Calculated properties

dried a-SiO<sub>2</sub> substrate with strained Si exposed at the surface and free OH at 1.4 groups/nm², GeH4 adsorbed, 1.45 nm² cell by transition-state theory on HSE06-D3(BJ)//r²SCAN+rVV10 (remark: not checked against measurements; one patch of a glass that a learned potential made; the slab has a lower form) -> Arrhenius desorption activation energy of the intact molecule at 250 °C 0.30 eV, log10 of the molecular desorption rate constant in s⁻¹ at 150 °C 10.5, log10 of the molecular desorption rate constant in s⁻¹ at 250 °C 11.2, log10 of the molecular desorption rate constant in s⁻¹ at 350 °C 11.6, log10 of the molecular desorption rate constant in s⁻¹ at 450 °C 11.9